Computed values

1. Mo((CH3)3CN)2(N(CH3)2)2* → Mo((CH3)3CN)(N(CH3)2)2* + (CH3)3CN* step on Mo(321) with a preadsorbed CH3 layer of 5.4 nm⁻², 1.67 nm² cell: optB88-vdW//rev-vdW-DF2 (remark: the same calculation in rev-vdW-DF2 missed its lab check on clean surfaces' barriers; the barrier may be far too high, as the path may not begin at the reactant's lowest pose; the layer rearranges into a higher form than its reference, and a lower one may exist; the search may have missed a lower arrangement of the layer; no saddle was found on the path) energy of the proposed path's top relative to the gas-phase reactant -1.11 eV
2. the reaction Al(CH3)2Cl* → Al(CH3)2* + Cl* on Al-terminated Al3Ta(110) precovered with 17.9 Ta per nm², 1.4 nm² cell: optB88-vdW//rev-vdW-DF2 (remark: the same calculation in rev-vdW-DF2 missed its lab check on clean surfaces' barriers; no saddle was found on the path) energy of the proposed path's top relative to the gas-phase reactant -3.15 eV
3. the reaction Si2Cl6* → SiCl2SiCl3* + Cl* on Si-terminated NbSi2(10-12) precovered with 6.5 CH3 per nm², 1.53 nm² cell: r2SCAN+rVV10//rev-vdW-DF2 (remark: the same calculation in rev-vdW-DF2 missed its lab check on clean surfaces' barriers; the surface itself rearranges; the layer rearranges into a higher form than its reference, and a lower one may exist; may include a further rebuilding of the surface; any barrier to entering the layer is left out; no saddle, and the path may rise further) energy of the proposed path's top relative to the gas-phase reactant 1.41 eV
4. surface reaction Zn(C2H5)2_ads → Zn(C2H5)_ads + C2H5_ads on Ru(0001) with a Cl precoverage of 5.9 × 10¹⁴ atoms/cm², 1.02 nm² cell: r2SCAN+rVV10//rev-vdW-DF2 (remark: the same calculation in rev-vdW-DF2 missed its lab check on clean surfaces' barriers; no saddle was found on the path) energy of the proposed path's top relative to the gas-phase reactant -1.33 eV
5. O2 dissociation (O2* → 2 O*) on Ir(211) with 1.8 preadsorbed CH2CHCH2 per nm², 1.09 nm² cell: rev-vdW-DF2 (remark: this method missed its lab check on clean surfaces' barriers; any barrier to entering the layer is left out; no saddle was found on the path) energy of the proposed path's top relative to the gas-phase reactant -2.60 eV
6. the reaction Mo((CH3)3CN)2(N(CH3)2)2* → Mo((CH3)3CN)(N(CH3)2)2* + (CH3)3CN* on Si-terminated tetragonal MoSi2(112) precovered with 4.8 CH3 per nm², 1.65 nm² cell: RPBE//rev-vdW-DF2 (remark: the surface itself rearranges; the layer rearranges into a higher form than its reference, and a lower one may exist; getting through the layer probably has a higher barrier; no saddle, and the path may rise further) energy of the proposed path's top relative to the gas-phase reactant 8.45 eV
7. SiH4(ads) → SiH3(ads) + H(ads) on C54 TiSi2(111) (Si termination, N(CH3)2 precoverage 3.7 nm⁻²), 1.36 nm² cell: RPBE//rev-vdW-DF2 (remark: the barrier may be far too high, as the top wasn't joined to the reactant; any barrier to entering the layer is left out; no saddle, as the path falls straight to the products) energy of the proposed path's top relative to the gas-phase reactant 1.28 eV
8. I loss from SiFI3* to give SiFI2* and I* on the Si-terminated (210) facet of HfSi (axis convention b < c < a): optB88-vdW//rev-vdW-DF2 (remark: the same calculation in rev-vdW-DF2 missed its lab check; it probably has a faster way to split; no saddle, as the path falls straight to the products) energy of the proposed path's top relative to the gas-phase reactant -2.78 eV
9. the reaction SiI3N(C(CH3)(NCH3))(CH3)* → SiI2N(C(CH3)(NCH3))(CH3)* + I* on Sc/Si-terminated ScSi(010) (axes c < a < b): RPBE//rev-vdW-DF2 (remark: it probably has a faster way to split; no saddle, as the path falls straight to the products; a reactant or product has no intact minimum; further bonds break past the saddle) energy of the proposed path's top relative to the gas-phase reactant -0.36 eV
10. the reaction SiH2I2* → SiHI2* + H* on Si-terminated MnP-type RhSi(011) (axes b < a < c) precovered with 8.8 Cl per nm², 1.58 nm² cell: rev-vdW-DF2 (remark: this method missed its lab check on clean surfaces' barriers; any barrier to entering the layer is left out; no saddle, and the path may rise further) energy of the proposed path's top relative to the gas-phase reactant -0.21 eV
11. SiH3N(CH3)2(ads) → N(CH3)2(ads) + SiH3(ads) on CoSi2(111) (Si termination, Cl precoverage 9.0 nm⁻²), 1.12 nm² cell: RPBE//rev-vdW-DF2 (remark: the surface itself rearranges; the layer rearranges into a higher form than its reference, and a lower one may exist; may include a further rebuilding of the surface; a lower path may have been missed; no saddle, and the path may rise further) energy of the proposed path's top relative to the gas-phase reactant 3.16 eV
12. Ni(CO)4* ⟶ Ni(CO)3* + CO* on Ni/Si-terminated NiSi(111) with an Cl areal density of 5.2 atoms per nm², 1.16 nm² cell: RPBE//rev-vdW-DF2 (remark: the barrier may be far too high, as the path may not begin at the reactant's lowest pose; the layer rearranges into a higher form than its reference, and a lower one may exist; the search may have missed a lower arrangement of the layer; the barrier may be far too high, as the top wasn't joined to the reactant; no saddle, as the path falls straight to the products) energy of the proposed path's top relative to the gas-phase reactant 2.25 eV
13. decomposition of surface-bound IrCl3 to surface-bound IrCl2 and Cl on Si-terminated IrSi(011) (b < a < c) bearing an H precoverage of 12.7 per nm², 1.57 nm² cell: r2SCAN+rVV10//rev-vdW-DF2 (remark: the same calculation in rev-vdW-DF2 missed its lab check on clean surfaces' barriers; the barrier may be too high, as the path starts above the reactants' lowest state; no saddle, and the path may rise further) energy of the proposed path's top relative to the gas-phase reactant -3.29 eV
14. the reaction HI* → H* + I* on Rh(111) precovered with 11.9 F per nm², 1.01 nm² cell: rev-vdW-DF2 (remark: this method missed its lab check on clean surfaces' barriers; any barrier to entering the layer is left out; no saddle, as the path falls straight to the products) energy of the proposed path's top relative to the gas-phase reactant -0.49 eV
15. bond scission in Al(CH3)3* to give Al(CH3)2* and CH3* on the IrAl(110) slab terminated by Al and Ir and precovered with iridium at 15.6 atoms/nm², 1.02 nm² cell: optB88-vdW//rev-vdW-DF2 (remark: the same calculation in rev-vdW-DF2 missed its lab check on clean surfaces' barriers; no saddle, as the path falls straight to the products; a reactant or product has no intact minimum) energy of the proposed path's top relative to the gas-phase reactant -2.74 eV